1. MoHfS$_{3}$Te (space group P3m1, No. 156), neutral Te vacancy, vs. pure elements, 24 atoms/cell: rev-vdW-DF2 formation energy 2.58 eV
2. WC-type NbN, neutral B in an interstitial position, Nb-rich limit, 36-atom supercell: r2SCAN (remark: doubtful: it includes the strain energy of another functional's geometry) formation energy 4.53 eV
3. Ga$_{8}$Se$_{7}$S (space group P3m1, No. 156), neutral Se vacancy (site 4 of 7), vs. pure elements, 48 atoms/cell: PET-OMAD-S+D3(BJ) (machine-learned potential) formation energy 2.66 eV
4. Ge$_{5}$Si (space group Cm, No. 8), neutral Ge interstitial, +1% biaxial (001) strain, 30-atom supercell, Si-rich conditions: PBE (remark: doubtful: it includes the strain energy of another functional's geometry) formation energy 3.67 eV
5. TiSi$_{2}$TaC$_{4}$ (space group P3m1, No. 156), neutral O in an interstitial position, vs. pure elements, 32 atoms/cell: PBE formation energy -1.58 eV
6. Rb$_{3}$Cs$_{3}$Cl$_{3}$IBr$_{2}$ (space group Cmm2, No. 35), neutral Rb interstitial, vs. pure elements, 36 atoms/cell: RPBE (remark: doubtful: it includes the strain energy of another functional's geometry) formation energy 4.60 eV
7. Al$_{3}$GaZn$_{2}$O$_{8}$ (space group P1, No. 1), neutral Al antisite on the Zn site (site 1 of 2), vs. pure elements, 28 atoms/cell: PBEsol formation energy -1.95 eV
8. AlInTi$_{6}$C$_{2}$ (space group P4/mmm, No. 123), neutral Ti vacancy (site 2 of 3), vs. pure elements, 30 atoms/cell: PBEsol formation energy 3.20 eV
9. WGeSi (space group Cmcm, No. 63), neutral Ge antisite on the Si site, vs. pure elements, 36 atoms/cell: PBE (remark: doubtful: it includes the strain energy of another functional's geometry) formation energy 0.73 eV
10. Zn$_{2}$Pb$_{6}$S$_{3}$Se$_{5}$ (space group Pm, No. 6), neutral Se antisite on the S site (next to 3 Zn), vs. pure elements, 32 atoms/cell: vdW-DF-cx (remark: doubtful: it includes the strain energy of another functional's geometry) formation energy 0.31 eV
11. Zn$_{4}$CdMgO$_{6}$ (space group Cm, No. 8), neutral Zn vacancy (site 1 of 4), vs. pure elements, 36 atoms/cell: MACE-MPA-0 (machine-learned potential) formation energy 4.07 eV
12. CdZn3S3Se (space group Cm), neutral Zn-on-Cd antisite, under +1.6% of biaxial strain in the (001) plane (on the ordered crystal's own axes), 32-atom cell, from the pure elements: r2SCAN formation energy -0.18 eV
13. CoAgSi4 (space group R-3m), neutral Ag interstitial, 24-atom cell, from the pure elements: PBEsol formation energy 0.51 eV
14. anatase IrO$_{2}$, neutral N in an interstitial position, O-rich limit, 30-atom supercell: PBEsol formation energy 1.79 eV
15. Ir$_{2}$TaZrSi$_{2}$ (space group Pmn2$_{1}$, No. 31), neutral Zr vacancy, vs. pure elements, 24 atoms/cell: SevenNet-l3i5 (machine-learned potential) formation energy 3.13 eV
16. VSi2 (space group P3112), neutral V-on-Si antisite, 27-atom cell, Si-rich: PET-OMat-S (machine-learned potential) formation energy 2.48 eV